First-principles data

formula & symmetry & theory & result \\
\hline
ScRuCu2 & P4/mmm & r2SCAN & interband ε2 (3 eV) 18; interband ε2 (5 eV) 8.7 \\
V$_{6}$C$_{2}$N & P$\bar{3}$m1, #164 & r2SCAN & resistivity times mean free path along worst axis 33.1 ×10⁻¹⁶ Ω m² \\